## Mg3ZnSi2O8 [P-3m1]
PBEsol results
formation energy: -2.6 eV atom⁻¹

## BaSnO2 [Pmmn]
HSE06 results
formation energy: -2.0 eV atom⁻¹

## ZrNb3C4 [Pmmm]
r2SCAN results
formation energy: -0.8 eV atom⁻¹

## NaGaIn2Br6 [R-3]
LDA results
formation energy: -1.2 eV atom⁻¹

## In3Al2GaP5Bi [Cm]
PET-OMAD-S+D3(BJ) (machine-learned potential) results
formation energy: -0.2 eV atom⁻¹

## SrPdNi4 [P-6m2]
r2SCAN results
formation energy: -0.1 eV atom⁻¹

## Zr2WS6 [C2/m]
HSE06 results
remark: doubtful: it includes the strain energy of another functional's geometry
formation energy: -1.2 eV atom⁻¹

## Ag2PtCu2Al3 [Cmm2]
PBEsol results
formation energy: -0.2 eV atom⁻¹